Computed values

Ru: the Ru(0001) surface with 4 Cl added, structure 53188f; PBEsol; energy from the start: -3.17 eV
Th$_{5}$O$_{6}$Se$_{4}$ (I4/mmm, tetragonal); r2SCAN; formation energy: -3.42 eV per atom
FeTiTe (F-43m); r2SCAN; volume: 16.6 Å³ per atom
CsAs$_{4}$O$_{6}$F (P6/mmm, hexagonal); HSE06+D3; calculated least direct gap: 4.97 eV; density: 4.11 g/cm³; energy above competing phases: 55 meV/atom